First-principles data

According to PBEsol ΔSCF on r²SCAN geometries, a titanium dopant on a gallium site (Ti_Ga) in InGaZnO4 in No. 10 (Ga and Zn ordered in rows, charge +1, atom: Ga with 4 O at 1.87 to 1.88 Å, 3.2 Å from the defect) (remark: such values missed their lab check, which had only other elements) has a Ga 2p core-electron binding energy shift (ΔCEBE) relative to the pristine lattice of 0.47 eV.